{"compound": "Rh3Ni", "space_group": "I4/mmm, tetragonal", "system": "(100) surface, film thickness 7.4 Å", "method": "HSE06", "remark": "doubtful: it includes the strain energy of another functional's geometry", "E_surf [J m-2]": 2.3}
{"compound": "Rh2In2Sn", "space_group": "P4/mbm, tetragonal", "system": "(100) surface, film thickness 7.1 Å", "method": "HISS+SOC", "remark": "doubtful: it includes the strain energy of another functional's geometry", "E_surf [J m-2]": 1.4}
{"compound": "RbBS2", "space_group": "R-3c", "system": "(10-10) surface, 7.6 Å film", "method": "PBEsol", "E_surf [J m-2]": 0.3}
{"compound": "TiCuAl2", "space_group": "R-3m, rhombohedral", "system": "(11-20) surface, film thickness 7.1 Å", "method": "LDA", "remark": "doubtful: it includes the strain energy of another functional's geometry", "E_surf [J m-2]": 1.5}
{"compound": "BaPd2Ga", "space_group": "P63/mmc", "system": "(11-20) surface, 8.8 Å film", "method": "HSE06", "remark": "doubtful: it includes the strain energy of another functional's geometry", "E_surf [J m-2]": 0.8}
{"compound": "RuPtP", "space_group": "F-43m, cubic", "system": "(110) surface, film thickness 11.8 Å", "method": "r2SCAN", "E_surf [J m-2]": 1.8}
{"compound": "BaAgAlH6", "space_group": "F-43m, cubic", "system": "(110) surface, film thickness 8.1 Å", "method": "PBEsol", "E_surf [J m-2]": 0.4}
{"compound": "Sr2Ga3", "space_group": "Cmcm, orthorhombic", "system": "(001) surface, film thickness 6.5 Å", "method": "PBEsol", "E_surf [J m-2]": 0.9}
{"compound": "VCo2NiSi5", "space_group": "P3m1, trigonal", "system": "(11-20) surface, film thickness 5.6 Å", "method": "r2SCAN", "remark": "doubtful: the cells may differ in a second way, such as a distortion that only some of them made, so their differences needn't come from the stated change", "E_surf [J m-2]": 2.1}
{"compound": "Zr2PdAl3", "space_group": "P63/mmc, hexagonal", "system": "(10-10) surface, film thickness 4.6 Å", "method": "PET-OMat-S (machine-learned potential)", "E_surf [J m-2]": 1.5}
{"compound": "Hf2ZrTiN4", "space_group": "P3m1, trigonal", "system": "(11-20) surface, film thickness 4.6 Å", "method": "PBEsol", "E_surf [J m-2]": 2.8}
{"compound": "SrGeV2O8", "space_group": "C2/m, monoclinic", "system": "(100) surface, film thickness 8.4 Å", "method": "PBEsol", "E_surf [J m-2]": 1.7}